Simulation summary

* Cd(SH)Br (No. 186): r2SCAN+rVV10 shear modulus 9 GPa, Young's modulus 24 GPa